According to r²SCAN+rVV10, WMo3Se8 (No. 187) has an electron effective mass of 0.71 m₀.
According to HSE06 hybrid DFT, Cu2MnSe4 (No. 74) has a calculated band gap of 0.0 eV.
According to HSE06 hybrid DFT, C12H17ClN3O6 (Fdd2) has a largest unsigned sphere-projected magnetic moment among oxygen sites of 0.20 μB and a largest unsigned sphere-projected magnetic moment among nitrogen sites of 0.14 μB.
At the r²SCAN+U level, Ce7O12 (R-3) shows a plasma energy ħω_p of 0.22 eV, a square root of the mean-square Fermi velocity of 0.12 ×10⁵ m/s, a resistivity–mean free path product (ρλ) of 139 ×10⁻¹⁶ Ω m², a minimum plasma frequency of 0.19 eV, a maximum plasma frequency of 0.26 eV and a product of resistivity and electron mean free path along the most favourable axis of 104 ×10⁻¹⁶ Ω m².
According to r²SCAN+rVV10, Y4SbAsSe2 (P2/m) has a mean atomic volume of 25 Å³/atom.
According to r2SCAN meta-GGA, Ni5InSb (No. 123) has an average Bader charge of Ni of -0.14 e, an average Bader charge of In of 0.53 e and an average Bader charge of Sb of 0.19 e.
According to r²SCAN+rVV10, Na2Pb2US6 (C2/m) has an energy above the convex hull of 51 meV/atom, a cohesive energy of 4.13 eV/atom, a density of 5.28 g/cc and a formation energy with SOC of -1.108 eV/atom.
According to r2SCAN meta-GGA, CaPd4Zn8 (No. 139) has an interband ε2 at 0.5 eV of 78, an interband ε2 at 0.75 eV of 35, an interband ε2 at 1 eV of 27, an interband ε2 at 1.25 eV of 20, an interband ε2 at 1.5 eV of 12 and an interband ε2 at 2 eV of 7.9.